Calculated properties

1. rhombohedral CdLi₄P₂ (112̄0) surface (R3̄m), 8.7-Å-thick slab: BLYP surface energy 0.4 J m⁻²
2. monoclinic ordered Ge₀.₇Si₀.₃ (Cm), neutral Ge-site vacancy (V_Ge) (site 1 of 7), 30-atom simulation cell: DFT-HSE06 (remark: doubtful: the moment doesn't fit the electron count, so bands are partly filled on this k-mesh) calculated HOMO-LUMO gap 0.000 eV, net spin magnetisation per cell 0.999 μB, highest spin magnetic moment among all atomic sites 0.061 μB